Computed values

DFT-PBE run on KBaSb in P63/mmc finished: calculated bandgap = 0.38 eV
r2SCAN+U run on LiCr2F6 in P321, No. 150 finished: magnetic moment = 0.56 Bohr magnetons per atom
DFT-PBE run on Rb2Mn3S4 in Ibam, No. 72 finished: V/N = 24.2 Å³ per atom
DFT-HSE06 run on MgPdH6 in Fm-3m finished: calculated smallest valence-to-conduction band separation at the same k-point = 3.51 eV
r2SCAN+rVV10 run on TlHgF3 in Pnma finished: V/N = 17.5 Å³ per atom
DFT-PBE run on Ti4B6N in R-3m, No. 166, NM calculation finished: V/N = 8.8 Å³ per atom
DFT-PBE run on YNi3 in R-3m finished: magnetic moment = 0.08 Bohr magnetons per atom [experimental value: saturation moment per atom = 0.04 μB]
r2SCANh run on scheelite-type SrMoO4 finished: calculated smallest valence-to-conduction band separation at the same k-point = 5.08 eV, mass per unit volume = 4.72 g/cm^3 [experimental value: density = 4.662 g/cm³ (scheelite)]
DFT-r2SCAN run on TlMgAlF6 in F-43m, No. 216 finished: enthalpy of formation = -3.38 eV/atom
DFT-r2SCAN run on Nd5GeSb3 in P6_3/mcm, No. 193 finished: V/N = 28.9 Å³ per atom
a fit to the RPA's screening (on r2SCAN's bands) run on PtSi2As2 in P2_1, No. 4 finished: inverse range of the dielectric screening = 1.31 Å⁻¹
r2SCAN+U run on CrF2 in P-1 finished: magnetic moment = 0.00 Bohr magnetons per atom